Compound	Symmetry	System	Functional	Remark	Result
Cu3Ge2Nb2O12	P1	-	r2SCAN+U	-	calculated density 5.61 g cm⁻³; E_compound − E_competing phases 110 meV/atom
O13Pb4Ta2Ti2 (111)	C2221, #20	-	r2SCAN	-	E_surf 0.88 J m⁻²
HfKN5Sc2Ta (0001)	R3m, #160	-	r2SCAN+rVV10	-	E_surf 0.86 J m⁻²
B6Ba2Ir6Na3 (001)	I4/mmm, #139	alternate slab termination	r2SCAN+rVV10	-	work function Φ 2.57 eV
K2Hf3Pd9As3P4	P21/m	(100) surface, another cut	r2SCAN+rVV10	-	work function Φ 3.85 eV
TaNiGa	Cmcm	-	r2SCAN	-	largest site-resolved magnetic moment 0.45 μB; μ_0M 0.24 T; Fermi-level spin polarization magnitude 30 %; energetic preference for ferromagnetism over the lowest-lying alternative ordering 5 meV per magnetic atom
AsBO3Sr3	P63/mmc, #194	-	HSE06 with spin-orbit coupling where it matters, at 300 K	-	density of states effective mass for electrons m_de with the HSE06 hybrid functional 0.28 m0
FeGe16O48PSi6	P1, #1	-	r2SCAN	-	calculated density 3.79 g cm⁻³; E_compound − E_competing phases 69 meV/atom; cohesive energy 5.33 eV/atom
ordered CdSe0.25S0.75	R-3m, #166	-	r2SCAN	-	atomic volume 20.9 Å^3/atom
La2O6S (20-1)	C2/c, #15	against: GaN	band alignment (HSE06, as a correction to r2SCAN)	about 0.7 eV less on a face of like energy	barrier height for electron injection from GaN (HSE06) 2.78 eV
Cu11Au7Si2	P1	-	r2SCAN	-	net spin moment 0.00 μ_B/atom
Cu3PSe2S2	Pc	-	a fit to the RPA's screening (on r2SCAN's bands)	-	inverse screening length 1.28 Å⁻¹